a free-standing (110) film of 10 cation layers cut from zinc blende (F-43m) GaN, indexed on a 4.5 × 4.5 × 4.5 Å cell, 2×2 cell, with 3 H2O taken up on each face per 57 Å² cell by one-shot HSE06 on r2SCAN+rVV10 orbitals and geometries (remark: not checked against measurements; sensitive to the arrangement of H; the k-mesh can miss a band edge) -> E_vac − E_VBM averaged over both surfaces 6.44 eV, χ (mean of both faces) 3.35 eV, calculated band gap (counting any surface states) 3.09 eV